Computed values

crystal & symmetry & method & remark & CB to CB+1 separation ΔE at the CBM k-point [eV] & minimum energy separation to the next conduction band for states near the CBM [eV] \\
\hline
F6 Li2 Sn1 & P-31m & r2SCAN+rVV10 & or more & 5.00 & 5.00 \\
TlGaF6 & R-3 & r2SCAN+rVV10 & or more & 5.00 & 5.00 \\